First-principles data

With transition-state theory on HSE06-D3(BJ)//r²SCAN+rVV10 with a CCSD(T) cluster correction, we obtain for the etch step (*O)3SiH + HF(g) → (*O)2SiHF + *OH (HF breaking the Si-O back bond) on α-cristobalite SiO2(101) with 4.9 Si-H per nm² (cell area 1.63 nm²) (remark: r2SCAN+rVV10 missed its lab check on barriers) a log10 of the rate of crossing the barrier in s⁻¹ (from the gas at 1 Torr, per free site, 25 °C) of -15.2, a log10 of the rate of crossing the barrier in s⁻¹ (from the gas at 1 Torr, per free site, 250 °C) of -7.6, a log10 of the rate of crossing the barrier in s⁻¹ (from the gas at 1 Torr, per free site, 600 °C) of -3.5, a log10 of the rate constant of crossing the barrier in s⁻¹ (from the adsorbed state, 25 °C) of -9.5 and a log10 of the rate constant of crossing the barrier in s⁻¹ (from the adsorbed state, 250 °C) of -0.4.

Calculations on a Si atom (in ClH2Si; bonded to 2 H and Cl, and to O of the surface) of reacted SiH2Cl2 (split into ClH2Si (on O and Zn) and Cl (on Ga)) on InGaZnO4 (amorphous, bare surface) (at a coverage of 0.86/nm²) with r²SCAN ΔSCF on r²SCAN+rVV10 geometries (remark: not checked against measurements; one small patch, and a learned potential made the glass; other products may be lower) yield a core-level Si 2p3/2 binding-energy shift (relative to Si bonded to 2 H and 2 Cl in gaseous SiH2Cl2) of -0.80 eV, an initial-state part of the Si 2p3/2 shift (relative to Si bonded to 2 H and 2 Cl in gaseous SiH2Cl2) of 0.18 eV and a final-state (screening) part of the Si 2p3/2 shift (relative to Si bonded to 2 H and 2 Cl in gaseous SiH2Cl2) of -0.98 eV.

With r²SCAN ΔSCF on r²SCAN+rVV10 geometries, we obtain for a C atom (bonded to O and Co, and to 3 Ru of the surface; one of 2 alike) of intact adsorbed CoCp(CO)2 on pristine Ru(0001) (at a coverage of 0.99/nm²) (remark: its lab check passed, but had no case like this; at best metastable, as a reacted form is lower) a core-level C 1s binding energy (from the Fermi level, calibrated to one measured line) of 285.26 eV.

With transition-state theory on optB88-vdW//r²SCAN+rVV10, we obtain for the reaction [C5H4N]* + Mo(NtBu)2(NMe2)2 → NMe2* + [C5H4N]Mo(NtBu)2(NMe2)* (Mo(NtBu)2(NMe2)2 = bis(tert-butylimido)bis(dimethylamido)molybdenum) at a full inhibitor layer of pyridine (bound by pyridine → C5H4N* + ½ H2; 4.6 per nm²), less one molecule per cell, on bare Mo(110) surface (A = 1.54 nm², P = 10 Pa) (remark: not checked against measurements; from a constrained structure, not a true saddle; its electronic state is in doubt; with estimated vibrations) a log10 of the rate constant of the reaction from the adsorbed state in s⁻¹ (250 °C) of -10.6.

Calculations on a surface C atom (bonded to 3 H and Si; level with the surface's top heavy atom; one of 9 alike) of Si(111) slab with every first-layer Si terminated by a single CH3 with r²SCAN+rVV10 yield a bond length C-H of 1.09 Å and a bond length C-Si of 1.91 Å.

Calculations on the band of the wag of NH2 bonded to Hf and Si (mixed with the twist of NH2 bonded to Hf and Si; the highest in wavenumber of 3 such; one mode per cell) at the reacting site before the step N-HfCl3* + NH3 → N-HfCl2(NH2)* + HCl (earlier: HfCl4 binds at N-H and loses Cl as HCl) on β-Si3N4(0001) covered with NH2 (6.0 nm⁻²) and NH (6.0 nm⁻²) (1.5 nm² surface cell) with rev-vdW-DF2 (remark: not checked against measurements) yield an infrared intensity (per cell, field normal to the surface) of 35 km/mol.

With r²SCAN+rVV10, we obtain for polar Pca2₁ orthorhombic HfO2 (lattice-matched to the polar phase's (111) plane under +1% biaxial strain, in its own preferred orientation by energy) (remark: not checked against measurements) an energy relative to the polar Pca21 film of 0.0 meV per formula unit.